Crystal  Space group  Functional  Alloy formation enthalpy from the Pm-3n parent compounds Ti3Si and Cr3Si [meV atom⁻¹]
tetragonal Ti5CrSi2  P-4m2  RPA@r2SCAN  19.72
rhombohedral Ti3Cr3Si2  R32  RPA@r2SCAN  -1.428